First-principles data

Calculations on the (110) surface of Ag2Co(SO4)F3 (P1) with r2SCAN yield a surface formation energy of 0.31 J m-2.